DFT results

Task: estimate the HSE06 result for L21 InMnPd2 (biaxial ε_∥ = +2%, (001) plane).
Answer: magnetic moment 1.18 μ_B/atom

Q: What does PBEsol give for Ge3PbSe2Te2 in Fmm2, #42?
A: The E_f is -0.16 eV atom⁻¹.

Task: estimate the TASK result for cubic O3PbTi.
Answer: calculated minimum direct band gap 2.424 eV

Q: What does PBEsol give for Al3Nb4 in I4/mmm, #139 (biaxial ε_∥ = -3%, (001) plane)?
A: The electronic density of states near the Fermi level (within about 0.2 eV) is 0.924 states/eV per atom, the E_strain is 25.89 meV/atom and the mean in-plane stress (negative in compression) is -8.024 GPa.

Task: estimate the MACE-MPA-0 (machine-learned potential) result for Hf3MgN4 in I4/mmm, #139.
Answer: Hill-averaged shear modulus G_H 138.8 GPa, Young's modulus (Voigt–Reuss–Hill average) 348.0 GPa, elastic tensor component C11 435.3 GPa, elastic tensor component C12 139.1 GPa, elastic tensor component C13 139.3 GPa and elastic tensor component C33 407.7 GPa

Task: estimate the PBEsol+SOC result for Cu8GeSn in P422, #89 (+1% axial strain in the [110] direction).
Answer: mean atomic volume 13.9 Å³/atom

Task: estimate the PBEsol result for Br6CsOs in R-3m, #166 (external pressure of 4 GPa) (remark: doubtful).
Answer: mean atomic volume 28.7 Å³/atom

Task: estimate the HSE06 result for MgRuIn in Amm2 (-3.6% biaxial strain in the (001) plane).
Answer: mean atomic volume 16.1 Å³/atom

Task: estimate the HSE06 result for GaBP2 in P-4m2.
Answer: calculated minimum direct band gap 1.526 eV

Task: estimate the PBEsol result for Cd2Hg2MgSe5 in I-4m2, #119 (biaxial ε_∥ = +1.6%, (001) plane) (remark: doubtful: the gap is so narrow that the bands may be crossed or inverted).
Answer: calculated band-gap energy 0.09 eV

Q: What does GW (G0W0@PBE) give for BaCaTi2O6 in Pmm2 (on the lattice of BaSrTi2O6)?
A: The calculated minimum direct band gap is 4.213 eV.

Task: estimate the rev-vdW-DF2 result for Ga4S3Se2Te in Cm, #8.
Answer: Ga-site bond distance averaged over the first neighbor shell 2.542 Å

Q: What does DSH give for Pb2CdZnSe4 in Pm (at 0.5 GPa)?
A: The calculated minimum direct band gap is 2.659 eV.

Task: estimate the PET-MAD-S 1.6 (machine-learned potential) result for NiOZr3 in Cmcm, #63 (+0.5% axial strain in the [100] direction).
Answer: E_strain 0.211 meV/atom and tension-positive uniaxial stress 0.860 GPa

Q: What does HISS give for C16H24B2P2 in P-1, #2?
A: The calculated minimum direct band gap is 5.445 eV.

Task: estimate the PBEsol result for Na2O4U in Pbam, #55 (under +4.5% shear between [100] and [010]) (remark: without LO-TO splitting).
Answer: highest phonon wavenumber at q = 0 (without LO–TO splitting) 749 cm-1

Q: What does OFR2 give for EuO6SrTi2 in I-42m, #121 (biaxial ε_∥ = +1.5%, (001) plane)?
A: The electronic density of states near the Fermi level (within about 0.2 eV) is 1.020 states/eV per atom, the spin polarisation near the Fermi level is 88.55 % and the maximum spin magnetic moment on a single atom is 6.261 μ_B.

Task: estimate the LDA result for P3-type NaS2V (remark: not the ground state; doubtful: it includes the strain energy of another functional's geometry).
Answer: E_f -1.10 eV atom⁻¹

Q: What does HSE06 give for Ba3ScAlO6 in I4mm?
A: The D_calc is 5.557 g/cm³ and the average nearest-neighbor distance is 2.166 Å.

Q: What does r²SCAN give for GaIn3O in Pm-3m, #221 (remark: without LO-TO splitting)?
A: The highest phonon wavenumber at q = 0 (without LO–TO splitting) is 143 cm-1.

Q: What does r²SCAN give for Al5PdTb in P4/mmm, #123?
A: The magnetic moment is 0.85 μ_B/atom.

Task: estimate the MACE-MPA-0 (machine-learned potential) result for Cu2NbTa3W2 in Pmm2, #25.
Answer: mean atomic volume 16.2 Å³/atom

Q: What does PET-MAD-S 1.6 (machine-learned potential) give for ZnSnH6 in R-3 (remark: doubtful)?
A: The lowest optical phonon frequency at Γ (imaginary shown as negative) is 164.9 cm-1.

Q: What does r²SCAN give for AlOSbZn in P4/nmm, #129?
A: The D_calc is 5.821 g/cm³, the average nearest-neighbor distance is 2.298 Å, the length of lattice vector a is 3.572 Å, the unit-cell parameter c is 10.29 Å and the mean Al-site bond distance (CN = 4) is 1.950 Å.